DFT results

compound; symmetry; case; functional; remark; polycrystalline shear wave velocity [km s⁻¹]; Debye characteristic temperature from elastic data [K]
Co2Cu7; P-31m; -; r2SCAN; -; 2.581; 384.4
hexagonal NbHf₃C₂Si₂; P6̄m2; -; PET-MAD-S 1.6 (machine-learned potential); -; 3.077; 411.9
CaFeRhP2; F222; F222 order; PET-OMat-S (machine-learned potential); -; 3.225; 424.9
orthorhombic SrNb₂O₅ (strontium niobium oxide); Cmmm; -; r2SCAN; -; 4.109; 589.3
tetragonal Mn₄Nb₂GeSi; P4/mmm; -; r2SCAN; doubtful: it relaxed to a cell whose proportions differ from the given one's by over 8%; 2.729; 366.4
ZrRhPdAg; Pmmm; on the lattice of ZrRhPdCu; PBEsol; -; 3.104; 421.6
orthorhombic Zn₃STe₂; I2₁2₁2₁; -; PET-OMat-S (machine-learned potential); -; 2.182; 252.2
orthorhombic Ba-Au-Sn compound BaAuSn; Pmmm; -; PBEsol; -; 1.535; 163.7
tetragonal Co-Ni-In compound Co₄Ni₅In; P4/mmm; -; r2SCAN; -; 2.853; 419.2
orthorhombic Al₅InPAs₅; Pmm2; -; r2SCAN; -; 3.325; 385.2
monoclinic Rb₂LaBiS₄ (rubidium lanthanum bismuth sulfide); P2/m; under 1 GPa pressure; PBEsol; -; 2.255; 245.6
tetragonal Mn-Au compound Mn₅Au₃; P4/mmm; -; PBEsol; not the ground state; 2.123; 289.0
TaTi3O8; R-3; -; PBEsol; -; 3.680; 575.6
monoclinic Sr₂AuBiO₆ (strontium gold bismuth oxide); C2/m; -; r2SCAN; -; 2.135; 288.6
tetragonal Fe-Pd compound Fe₇Pd; I4/mmm; -; PBEsol; -; 3.028; 443.2
TaNbW6; Cmmm; -; PET-OMAD-S (machine-learned potential); -; 2.367; 313.1
orthorhombic Y-Pd-Au compound YPdAu₄; Cmcm; -; PBEsol; -; 1.381; 177.8
CrFe2AuN; P4/mmm; -; PBEsol; -; 3.042; 450.9
cubic Ir-Sn compound Ir₇Sn; Fm3̄m; -; r2SCAN; -; 2.957; 399.3
MgTiCuGa; Pmmm; -; PBEsol; -; 2.796; 375.5
ScIn3S6; R32; R32 order with 50% unlike pairs; PET-MAD-S 1.6 (machine-learned potential); -; 2.494; 297.6
monoclinic HgZn₂Te₃ (mercury zinc telluride); Cm; Cm site ordering; PET-OMat-S (machine-learned potential); -; 1.678; 176.0
monoclinic InCuSeS; C2; P1 ordering, 50% unlike pairs; PBEsol; -; 1.994; 236.9
tetragonal Ba₂VO₄ (barium vanadium oxide); I4/mmm; -; PBEsol; -; 2.953; 403.3
orthorhombic Mg₂Ge₂P₃As; Amm2; P1 ordering, 50% unlike pairs; PET-MAD-S 1.6 (machine-learned potential); -; 2.647; 309.3
triclinic CdMg₂CaTe₃Se; P1; -; PET-OMat-S (machine-learned potential); -; 1.725; 185.0
Li2SnO3; Cmc21; -; PBEsol; -; 2.537; 369.4
tetragonal Fe-Ga-Al compound FeGaAl; P4₂/mmc; -; PBEsol; not the ground state; 3.456; 464.3
hexagonal FeNiSi (iron nickel silicide); P6₃/mmc; -; PBEsol; -; 2.928; 445.7
rhombohedral Co-Cu compound CoCu₆; R3̄; -; r2SCAN; -; 2.596; 384.1
FePbGe; Pbcm; -; MACE-MPA-0 (machine-learned potential); -; 1.529; 191.6
orthorhombic CaLaGaSi (calcium lanthanum gallium silicide); Amm2; -; HSE06; -; 2.973; 330.1